DFT results

When an O atom (neighbours Ga at 1.83 Å (which has 4 O), Zn at 2.01 Å (4 O), In at 2.16 Å (6 O), In at 2.51 Å (6 O); 3.5 Å from the defect) at an O vacancy holding one H (charge -1; as H on metal; the missing O was bonded to 3 In and 1 Zn; nearest metals In at 2.0 Å, In at 2.1 Å, Zn at 2.3 Å, In at 2.5 Å and Zn at 3.3 Å) in amorphous In-Ga-Zn oxide (In:Ga:Zn = 2:1:1) is calculated with LAK ΔSCF on r2SCAN geometries (remark: not checked against measurements; a learned potential made the glass; it may ionize in a larger cell; metals trap two of the electrons, and in HSE06 such forms are almost never as stable as charge +1; includes a lasting rearrangement of the glass; without the cell's charged background, about 0.2 eV higher per unit of positive charge), the core-level O 1s binding-energy shift (relative to its element's mean in the defect-free film) is 0.38 eV. We ran r2SCAN ΔSCF on an O atom (of a hydroxyl; neighbours Ga at 1.96 Å (which has 5 O), Zn at 2.07 Å (5 O), In at 2.55 Å (5 O); H at 1.000 Å; 1.0 Å from the defect) at interstitial H (charge -1; as a hydroxyl; nearest metals Ga at 2.6 Å, Zn at 2.6 Å, Zn at 2.8 Å, In at 2.9 Å and In at 3.1 Å) in amorphous InGaZnO4 (remark: a learned potential made the glass; metals trap two of the electrons, and in HSE06 such forms are almost never as stable as charge +1; without the cell's charged background, about 0.2 eV higher per unit of positive charge) and found that its core-level O 1s binding-energy shift (relative to its element's mean in the defect-free film) is 0.52 eV. When an O atom (neighbours Ga at 1.97 Å (which has 5 O), Zn at 2.01 Å (4 O), In at 2.06 Å (5 O), In at 2.27 Å (6 O); 3.12 Å from the defect) at interstitial H (charge -1; as H on metal; nearest metals Ga at 1.8 Å, In at 2.0 Å, Zn at 2.4 Å, In at 2.5 Å and Ga at 2.8 Å) in amorphous oxide with a metal composition of In:Ga:Zn = 3:2:1 is calculated with LAK ΔSCF on r2SCAN geometries (remark: not checked against measurements; a learned potential made the glass; usually not the lowest form at this charge; includes a lasting rearrangement of the glass; without the cell's charged background, about 0.2 eV higher per unit of positive charge), the core-level O 1s binding-energy shift (relative to its element's mean in the defect-free film) is 0.77 eV. We ran HSE06 ΔSCF on r2SCAN+rVV10 geometries on an O atom (in C2H8GaHfO3; bonded to H and Hf; accepting an H bond from O) of the adsorbed product of the step Hf-O-H* + GaMe3 → Hf-O-GaMe2* + CH4 (earlier: HfCl4 binds at O-H and loses Cl as HCl, then H2O replaces the grafted group's Cl with OH, releasing HCl (three times)) on OH-terminated α-cristobalite SiO2(101) bearing 4.9 single Si–OH groups per square nanometer (coverage = 0.61/nm2) (remark: not checked against measurements; the product may have lower forms) and found that its core-level O 1s binding-energy shift (relative to O bonded to 2 H in gaseous H2O) is -2.17 eV. When an O atom (bonded to O, and to Si of the surface) of intact adsorbed O2 on beta-Si3N4 (0001) (clean surface) (coverage = 0.67/nm2) is calculated with HSE06 ΔSCF on r2SCAN+rVV10 geometries (remark: not checked against measurements; the surface is metastable, as it has a lower form; at best metastable, as a reacted form is lower; less sure, as electrons probably drifted into a level that the hole pulls down), the core-level O 1s binding-energy shift (relative to O bonded to 2 H in gaseous H2O) is -2.60 eV. When an O atom (bonded to 3 Al at 1.72 to 1.86 Å; 1.7 Å into the amorphous Al2O3 from the interface) in a stack of cation-terminated In0.5Ga0.5As(001) capped with Al2O3 is calculated with HSE06 ΔSCF (remark: atoms' shifts narrowly missed their lab check; one small model of the interface; the alloy is an ordered stand-in), the core-level O 1s binding-energy shift (relative to the mean line inside the amorphous Al2O3) is -1.15 eV. When an O atom (bonded to 2 Si at 1.61 Å with an angle of 144°; 5.7 Å into the amorphous SiO2 from the interface) in a stack of Si(001)–SiO2 interface model 3 is calculated with PBEsol ΔSCF on HSE06 geometries (remark: atoms' shifts narrowly missed their lab check; one small model of the interface), the core-level O 1s binding-energy shift (relative to the mean line inside the amorphous SiO2) is -0.01 eV, the initial-state part of the O 1s shift (relative to the mean line inside the amorphous SiO2) is -0.06 eV and the final-state (screening) part of the O 1s shift (relative to the mean line inside the amorphous SiO2) is 0.05 eV. We ran PBEsol ΔSCF on r2SCAN geometries on an O atom (bonded to 2 Al at 1.73 to 1.84 Å and 1 Mg at 1.93 Å; bonded to the added Mg; 3.8 Å into the amorphous Al2O3 from the electrode's outer plane) at Mg on Al's site (2.5 Å into the amorphous Al2O3 from the electrode's outer plane) in a stack of Mo(110)/a-Al2O3/Mo(110) MIM structure with 6.2 added oxygen atoms per nm² (remark: atoms' shifts narrowly missed their lab check; one small model of the interface; the stack has a lower, rebuilt form; the shift's zero is unsure by a few tenths of an eV) and found that its core-level O 1s binding-energy shift (relative to the mean line 3 to 5.5 Å from the metal in the amorphous Al2O3 without the defect) is -0.98 eV, its initial-state part of the O 1s shift (relative to the mean line 3 to 5.5 Å from the metal in the amorphous Al2O3 without the defect) is -1.11 eV and its final-state (screening) part of the O 1s shift (relative to the mean line 3 to 5.5 Å from the metal in the amorphous Al2O3 without the defect) is 0.13 eV. We ran r2SCAN ΔSCF on the O atom (of those within 4 Å) whose 1s level changes most at an O vacancy (charge 0) in amorphous In-Ga-Zn oxide (In:Ga:Zn = 4:2:3) (remark: not checked against measurements; a learned potential made the glass; some sites may ionize in a larger cell; some sites include a lasting rearrangement of the glass) and found that its core-level O 1s binding-energy shift (relative to its element's mean in the defect-free film, mean over 19 sites) is -0.23 eV, its core-level O 1s binding-energy shift (relative to its element's mean in the defect-free film, lowest of 19 sites) is -0.91 eV, its core-level O 1s binding-energy shift (relative to its element's mean in the defect-free film, highest of 19 sites) is 0.36 eV, its scatter (1σ) of the core-level O 1s binding-energy shift (over 19 sites) is 0.34 eV, its core-level O 1s binding-energy shift (relative to its element's mean in the defect-free film, mean over the 3 sites where it's bonded to 3 In and 1 Zn) is -0.18 eV and its core-level O 1s binding-energy shift (relative to its element's mean in the defect-free film, mean over the 3 sites where it's bonded to 1 In, 1 Ga and 1 Zn) is -0.47 eV. We ran r2SCAN ΔSCF on Li on the Al site (LiAl) in alpha-alumina in R-3c (charge -2, atom: O with 3 Al at 1.79 to 1.87 Å and 1 Li at 1.92 Å, 1.9 Å from the defect) (remark: such values missed their lab check) and found that its core-level O 1s binding-energy shift (relative to the perfect crystal) is -1.67 eV, its initial-state part of the O 1s shift (relative to the perfect crystal) is -1.80 eV and its final-state (screening) part of the O 1s shift (relative to the perfect crystal) is 0.13 eV. When B on the Ge site (BGe) in α-quartz germanium dioxide (charge -1, atom: O with 1 B at 1.48 Å and 1 Ge at 1.72 Å, 1.5 Å from the defect) is calculated with r2SCAN ΔSCF (remark: such values missed their lab check), the core-level O 1s binding-energy shift (relative to the perfect crystal) is -1.45 eV, the initial-state part of the O 1s shift (relative to the perfect crystal) is -1.65 eV and the final-state (screening) part of the O 1s shift (relative to the perfect crystal) is 0.20 eV. We ran RPBE ΔSCF on r2SCAN+rVV10 geometries on an O atom (in C5CrO5; bonded to C; one of 3 alike) of reacted Cr(CO)6 (split into C5CrO5 (on Ru) and CO (on Ru)) on Ru(0001) slab with an ordered (2×2) overlayer of O adatoms in threefold hcp positions (¼ monolayer) (coverage = 0.99/nm2) (remark: not checked against measurements; other products may be lower) and found that its core-level O 1s binding-energy shift (relative to O bonded to C in gaseous Cr(CO)6, after adding the adsorbate-free surface's work function) is -2.36 eV. We ran HSE06 ΔSCF on an O atom (bonded to 2 Si at 1.59 to 1.63 Å with an angle of 127°; 1.6 Å from the defect's centre; 2.8 Å into the amorphous SiO2 from the interface at the Si face (0001) of 4H-SiC) at a Si dangling bond (backed by three O) (charge +1; 4.3 Å into the amorphous SiO2 from the interface at the Si face (0001) of 4H-SiC) in a stack of SiO2/4H-SiC stack with (0001) and (000-1) interfaces (remark: atoms' shifts narrowly missed their lab check; one small model of the interface) and found that its core-level O 1s binding-energy shift (relative to the same atom without the defect) is 1.56 eV. When an O atom (bonded to C and Si, and to Ru of the surface) of intact adsorbed SiMe3(OMe) on clean RuAl(110) surface (coverage = 1.00/nm2) is calculated with r2SCAN ΔSCF on r2SCAN+rVV10 geometries (remark: not checked against measurements; at best metastable, as a reacted form is lower), the core-level O 1s binding-energy shift (relative to O bonded to C and Si in gaseous SiMe3(OMe), after adding the adsorbate-free surface's work function) is -0.17 eV, the initial-state part of the O 1s shift (relative to O bonded to C and Si in gaseous SiMe3(OMe), after adding the adsorbate-free surface's work function) is 2.25 eV and the final-state (screening) part of the O 1s shift (relative to O bonded to C and Si in gaseous SiMe3(OMe), after adding the adsorbate-free surface's work function) is -2.42 eV. We ran r2SCAN ΔSCF on an O atom (neighbours Zn at 1.91 Å (which has 4 O), Ga at 1.94 Å (4 O), Zn at 1.95 Å (4 O), Zn at 2.00 Å (3 O); 2.83 Å from the defect) at an O vacancy holding one H (charge +1; as H on metal; the missing O was bonded to 4 Zn; nearest metals Zn at 1.8 Å, Zn at 1.9 Å, Zn at 1.9 Å, Zn at 2.7 Å and Ga at 3.8 Å) in amorphous gallium zinc oxide with an atomic Ga:Zn ratio of 1:5 (remark: not checked against measurements; a learned potential made the glass; without the cell's charged background, about 0.2 eV higher per unit of positive charge) and found that its core-level O 1s binding-energy shift (relative to its element's mean in the defect-free film) is 0.83 eV. When an O atom (neighbours Ga at 1.89 Å (which has 4 O), Zn at 1.91 Å (4 O), In at 2.13 Å (5 O); 2.3 Å from the defect) at an O vacancy (charge +2; the missing O was bonded to 1 In, 1 Ga and 1 Zn; nearest metals In at 2.3 Å, Zn at 2.5 Å, Ga at 2.7 Å, In at 3.4 Å and In at 3.5 Å) in amorphous oxide with a metal composition of In:Ga:Zn = 1:1:4 is calculated with HSE06 ΔSCF on r2SCAN geometries (remark: not checked against measurements; a learned potential made the glass; without the cell's charged background, about 0.2 eV higher per unit of positive charge), the core-level O 1s binding-energy shift (relative to its element's mean in the defect-free film) is 0.16 eV. We ran PBEsol ΔSCF on r2SCAN geometries on an O–Si defect pair (O(i)–Si(In)) in cubic indium oxide (charge -1, on the In site with 6 O at 2.13 to 2.23 Å, atom: O with 3 In at 2.07 to 2.10 Å and 1 O at 2.68 Å, 3.1 Å from the defect) (remark: such values missed their lab check) and found that its core-level O 1s binding-energy shift (relative to the perfect crystal) is -1.03 eV. We ran HSE06 ΔSCF on an O atom (bonded to 3 Hf at 2.02 to 2.11 Å; 2.3 Å from the defect's centre; 1.2 Å into the amorphous HfO2 from the interface) at interstitial H (charge -1; 3.0 Å into the amorphous HfO2 from the interface) in a stack of amorphous HfO2 on amorphous SiO2 (remark: atoms' shifts narrowly missed their lab check; one small model of the interface) and found that its core-level O 1s binding-energy shift (relative to the same atom without the defect) is -0.62 eV. We ran LAK ΔSCF on r2SCAN geometries on an O atom (neighbours Ga at 1.83 Å (which has 4 O), Ga at 1.85 Å (3 O); 2.67 Å from the defect) at interstitial H (charge -1; as H on metal; nearest metals Ga at 1.5 Å, Ga at 2.7 Å, In at 2.8 Å, Ga at 3.0 Å and Ga at 3.0 Å) in amorphous oxide with a metal composition of In:Ga:Zn = 1:2:1 (remark: not checked against measurements; a learned potential made the glass; usually not the lowest form at this charge; includes a lasting rearrangement of the glass; without the cell's charged background, about 0.2 eV higher per unit of positive charge) and found that its core-level O 1s binding-energy shift (relative to its element's mean in the defect-free film) is -0.65 eV. When an O atom (bonded to 1 Ti at 2.23 Å and 4 Hf at 2.27 to 2.52 Å; 2.2 Å into the amorphous HfO2 from the electrode's outer plane) in a stack of amorphous HfO2 between TiN(001) electrodes is calculated with PBEsol ΔSCF on r2SCAN geometries (remark: atoms' shifts narrowly missed their lab check; one small model of the interface; the stack has a lower, rebuilt form; the shift's zero is unsure by a few tenths of an eV), the core-level O 1s binding-energy shift (relative to the mean line 3 to 5.5 Å from the metal in the amorphous HfO2) is -0.06 eV, the initial-state part of the O 1s shift (relative to the mean line 3 to 5.5 Å from the metal in the amorphous HfO2) is 0.25 eV and the final-state (screening) part of the O 1s shift (relative to the mean line 3 to 5.5 Å from the metal in the amorphous HfO2) is -0.31 eV. When an O atom (neighbours Ga at 1.91 Å (which has 5 O), Zn at 2.08 Å (4 O), In at 2.16 Å (6 O), In at 2.17 Å (6 O)) in amorphous oxide with a metal composition of In:Ga:Zn = 2:2:1 (melt-quench model no. 7, without defects) is calculated with LAK ΔSCF on r2SCAN geometries (remark: not checked against measurements; a learned potential made the glass), the core-level O 1s binding-energy shift (relative to its element's mean in the defect-free film) is -0.09 eV. When an O atom (bonded to 2 Si at 1.64 Å with an angle of 142°; 4.1 Å from the defect's centre; 0.1 Å into the Si from the interface) at a Si dangling bond (backed by three Si) (charge +1; 1.0 Å into the Si from the interface) in a stack of HfSiO4/Si(001) stack is calculated with HSE06 ΔSCF (remark: atoms' shifts narrowly missed their lab check; one small model of the interface; includes this model's interface dipole), the core-level O 1s binding-energy shift (relative to the mean line inside the amorphous HfSiO4 without the defect) is -0.10 eV. We ran PBEsol ΔSCF on r2SCAN geometries on a vacancy–C defect pair (VO–CO) in HfZrO4 (HZO) in Pc (polar orthorhombic phase, Hf and Zr in alternate (001) planes, charge +2, on the O site with 2 Hf at 2.04 to 2.14 Å and 1 Zr at 2.17 Å and the O site with 2 Zr at 2.03 to 2.16 Å and 1 Hf at 2.13 Å, atom: O with 1 C at 1.57 Å, 1 Hf at 2.13 Å and 2 Zr at 2.14 to 2.21 Å, 1.6 Å from the defect) (remark: such values missed their lab check) and found that its core-level O 1s binding-energy shift (relative to the same site in the perfect crystal) is 1.79 eV and its core-level O 1s binding-energy shift (relative to the mean over O's sites in the perfect crystal) is 1.56 eV. When an O atom (in CO; bonded to C) of reacted Mo(CO)6 (split into C5MoO5 (on W) and CO (on W)) on bare W(110) (coverage 0.88 per nm²) is calculated with PBEsol ΔSCF on r2SCAN+rVV10 geometries (remark: not checked against measurements; other products may be lower), the core-level O 1s binding-energy shift (relative to O bonded to C in gaseous hexacarbonylmolybdenum, after adding the adsorbate-free surface's work function) is -3.82 eV.